Computed values

Crystal, Symmetry, System, Theory, Remark, Electron work function [eV]
AgHfNb, "P4/nmm, tetragonal", "(100) surface, 8.5 Å thin film", HSEsol, -, 3.70
Mo6TaW5, "Immm, orthorhombic", "(001) surface, 20.1 Å thin film", HSE06, -, 4.72
SSiY2, "I4_1/amd, tetragonal", "(110) surface, 9.9 Å thin film", MS-PBEl, -, 3.54
Nb5Pt4Cu, P4/mmm, "(110) surface, 3.9 Å film", r2SCAN, -, 4.20
Au2Ni4Si7, -, "(001)-oriented film, ~8 Å thick, outermost Ni replaced by Pd", HSE06, -, 4.99
AgAl3Ni2, "P4/mmm, tetragonal", "(110) surface, 10.2 Å thin film", LDA, -, 4.69
BiTeY2, "R-3m, rhombohedral", "(11-20) surface, 8.7 Å thin film", r2SCAN+D3(BJ)-ATM+SOC, -, 3.35
RhSb2Sr6, -, "(10-10)-oriented film, thickness ≈ 8 Å, indices referred to the ordered cell, Ba substituted for the outermost Sr", r2SCAN, -, 2.12
Al3In2PdY3, "P-62m, hexagonal", "(10-10) surface, 6.2 Å thin film", LDA, -, 3.17
GaNiV4, "Cmmm, orthorhombic", "(100) surface, 3.9 Å thin film", MVS, -, 4.52
Y5NiAu4, P4/mmm, "(101) surface, 13.8 Å film", r2SCAN, -, 3.47
Al7Co2Fe2, "C2/m, monoclinic", "(010) surface, 11.1 Å thin film", HSE03, "doubtful: the k-mesh, or the interpolation on it, may be too coarse", 4.01
CoSi2Ti2, "P4/mbm, tetragonal", "(100) surface, 8.8 Å thin film", PBEsol, -, 4.13
BiLa2Rh2, "P4/mbm, tetragonal", "(100) surface, 3.8 Å thin film", PBEsol, -, 2.61
AuHf2Pt, "P2_1/m, monoclinic", "(010) surface, 8.7 Å thin film", HSE06, -, 4.17
Hf2Zr7, "P-62m, hexagonal", "(10-10) surface, 22.4 Å thin film", PBEsol, -, 4.25